| Crystal | Space group | Method | Second-order elastic constant C44 [GPa] | Median ħω of optical transitions [eV] | νH | Longitudinal sound velocity vl (polycrystalline) [km s⁻¹] | Transverse acoustic velocity vT in polycrystalline form [km s⁻¹] | Debye temperature from elastic constants [K] |
|---|---|---|---|---|---|---|---|---|
| LiCu3ZrTe4 | P-43m | PBEsol | 14.04 | 3.678 | 0.338 | 3.311 | 1.640 | 186.9 |